Simulation summary

Task: estimate the DFT (PBEsol) result for Ba1 F10 Sc2 Sr1 (C2) (remark: doubtful).
Answer: mean electron mass 6.16 electron masses

Q: What does DFT (r2SCAN) give for Ba3 Bi2 Li2 Na1 Sb1 (Imm2)?
A: The mean electron mass is 0.30 electron masses.

Q: What does vdW-DF give for F1 H4 Na5 (R3̄m) (under biaxial strain of -1% in the (0001) plane)?
A: The mean electron mass is 0.53 electron masses.

Task: estimate the DFT (LDA) result for C₁₀H₂F₂O₂S₂ (C2/c).
Answer: mean electron mass 4.19 electron masses

Q: What does DFT (r2SCAN) give for As2 Ba3 Bi1 Na3 (P6̄2m) (P = 3 GPa)?
A: The mean electron mass is 0.30 electron masses.

Task: estimate the rVV10 result for C14H12Cl6Si2 (P-1) (remark: doubtful: the cell isn't fully relaxed).
Answer: mean electron mass 2.29 electron masses

Task: estimate the r2SCAN+D3(BJ) result for H6 Si2 Zn1 (P2₁/c).
Answer: mean electron mass 0.50 electron masses

Q: What does rev-vdW-DF2 give for WSBr₄ (tungsten thiotetrabromide) (P1̄) (P = 0.5 GPa)?
A: The mean electron mass is 2.42 electron masses.

Task: estimate the DFT (PBEsol) result for TiSnPt2S8 (C2/m) (+0.8% uniaxial strain along [001]).
Answer: mean electron mass 0.36 electron masses

Task: estimate the hybrid DFT (HSE06) result for Cd2 Cu1 Ga1 S4 (I4̄2m).
Answer: mean electron mass 0.18 electron masses

Task: estimate the rVV10 result for C₂H₈N₆NiS₂ (P2₁/c) (P = 2 GPa) (remark: doubtful).
Answer: mean electron mass 2.54 electron masses

Task: estimate the HSE06+D3 result for C₈H₆S₂ (P2₁/c) (+1.5% strain along [001], no Poisson relaxation).
Answer: mean electron mass 2.68 electron masses

Q: What does rev-vdW-DF2 give for Ba1 O6 Sr1 Ti1 Zr1 (F4̄3m) (+4.5% uniaxial strain parallel to [001])?
A: The mean electron mass is 0.62 electron masses.

Q: What does r2SCAN+D3(BJ)-ATM give for C₁₈H₁₂N₄ (P1̄) (P = 1.5 GPa)?
A: The mean electron mass is 0.90 electron masses.

Q: What does rev-vdW-DF2 give for SrGeCl6 (Fm-3m)?
A: The mean electron mass is 0.45 electron masses.

Q: What does DFT (r2SCAN) give for Ag1 Cu1 Na2 Te2 (P6̄m2)?
A: The mean electron mass is 0.11 electron masses.

Q: What does rVV10 give for C₆H₁₄Se₅ (C2) (P = 3 GPa)?
A: The mean electron mass is 0.85 electron masses.

Task: estimate the rev-vdW-DF2 result for As1 Cl2 F1 (Cm).
Answer: mean electron mass 0.95 electron masses

Task: estimate the DFT (PBEsol) result for LuTaO₄ (lutetium tantalate) (I4₁/a) (P = 20 GPa).
Answer: mean electron mass 1.99 electron masses

Q: What does hybrid DFT (HSE06) give for Al1 F6 La1 (Fm3̄m)?
A: The mean electron mass is 0.63 electron masses.

Q: What does HLE16 give for Cs2 Hg1 Rb2 Sb2 (R3̄m)?
A: The mean electron mass is 0.51 electron masses.

Task: estimate the rVV10 result for Br4 C4 S3 (P1̄) (under biaxial strain of -0.75% in the (010) plane) (remark: doubtful).
Answer: mean electron mass 1.38 electron masses

Task: estimate the DFT (PBEsol) result for Sr2TeSeV4O16 (C2/m).
Answer: mean electron mass 1.15 electron masses

Task: estimate the DFT (PBEsol) result for LiNbO₂ (lithium niobite) (P6₃/mmc) (-1.2% uniaxial strain parallel to [112̄0]).
Answer: mean electron mass 1.45 electron masses

Task: estimate the DFT (r2SCAN) result for Cl6 Ni1 Pb1 (R3̄).
Answer: mean electron mass 0.73 electron masses

Q: What does mTASK give for Al2 Ga1 N4 Y1 (Cmmm)?
A: The mean electron mass is 0.41 electron masses.

Task: estimate the DFT (r2SCAN) result for Al3 As5 Ga4 Sb2 (Imm2).
Answer: mean electron mass 0.09 electron masses

Q: What does rSCAN give for BeZn3TeS3 (Imm2) (Cm order with 42% unlike pairs)?
A: The mean electron mass is 0.24 electron masses.

Q: What does DFT (PBEsol) give for BiNbO₄ (bismuth niobate) (I4₁/amd)?
A: The mean electron mass is 0.48 electron masses.

Q: What does vdW-DF-C09 give for Lu1 N1 O2 Ti1 (Imma) (remark: doubtful: the gap is so narrow that the bands may be inverted)?
A: The mean electron mass is 0.44 electron masses.

Task: estimate the DFT (PBEsol) result for α-nickel molybdate (under biaxial strain of +0.8% in the (100) plane).
Answer: mean electron mass 1.84 electron masses

Q: What does DFT (LDA) give for YOI (yttrium oxyiodide) (R3̄m) (under biaxial strain of +1.2% in the (0001) plane)?
A: The mean electron mass is 1.28 electron masses.